DFT results

At the DFT (r2SCAN) level, a neutral vacancy on the Al sublattice (VAl) (site 2 of 2) in LiAgAl2S4 in I-4, tetragonal (32-atom cell, from the pure elements) shows a formation energy of 6.98 eV. According to DFT (r2SCAN), a neutral Sr interstitial (Sr(i)) in Sr2Ti2O5 in P4/mmm, tetragonal (36-atom cell, from the pure elements) (remark: doubtful) has a formation energy of 7.82 eV. According to MACE-MPA-0 (machine-learned potential), a neutral vacancy on the N sublattice (VN) in CuH3NCl in I213, cubic (48-atom cell, from the pure elements) has a formation energy of 3.72 eV. According to LDA+SOC, a neutral vacancy on the Sn sublattice (VSn) in Hf2SnSb3 in P-4m2, tetragonal (24-atom cell, from the pure elements) (remark: doubtful: it includes the strain energy of another functional's geometry) has a formation energy of 0.52 eV. At the PET-OMat-S (machine-learned potential) level, a neutral Ta-on-Fe antisite in Ta3Fe in Pm-3n (32-atom cell, Fe-rich) shows a formation energy of 0.63 eV. At the DFT (r2SCAN) level, neutral antisite Ru on the Ta sublattice (RuTa) (14-fold site) in Ta3WRu2 in P4/mmm, tetragonal (24-atom cell, from the pure elements) shows a formation energy of 1.27 eV. At the PET-OMat-S (machine-learned potential) level, a neutral vacancy on the Cl sublattice (VCl) in Cs2TlTiCl6 in R-3, rhombohedral (30-atom cell, from the pure elements) shows a formation energy of 2.94 eV. According to hybrid DFT (HSE06), a neutral vacancy on the Al sublattice (VAl) (site 1 of 3) in Al3B3P4As2 in Cm, monoclinic (48-atom cell, from the pure elements) (remark: doubtful: it includes the strain energy of another functional's geometry) has a formation energy of 2.62 eV. At the DFT (LDA) level, neutral antisite Sc on the Hf sublattice (ScHf) in Sc3Hf2ZrN6 in C2/m, monoclinic (36-atom cell, from the pure elements) (remark: doubtful: it includes the strain energy of another functional's geometry) shows a formation energy of -0.41 eV. According to optPBE-vdW, neutral antisite Sn on the Sr sublattice (SnSr) in Sr2HfSnO6 in P21/c, monoclinic (40-atom cell, from the pure elements) (remark: doubtful: it includes the strain energy of another functional's geometry) has a formation energy of 4.79 eV. According to MACE-MPA-0 (machine-learned potential), neutral antisite As on the P sublattice (AsP) (site 1 of 6) in In7GaP6As2 in Pm, monoclinic (32-atom cell, from the pure elements) has a formation energy of 0.01 eV. According to DFT-PBEsol, a neutral Al interstitial (Al(i)) in La3AgAl3Ge2 in P31m, trigonal (27-atom cell, from the pure elements) has a formation energy of 2.54 eV.